Calculated properties

At the r²SCAN level, CaCdFeGaO5 (No. 19) shows a cell volume per atom of 12 Å³/atom. According to r²SCAN, La6UN8 (Fm-3m) has a cell volume per atom of 19 Å³/atom.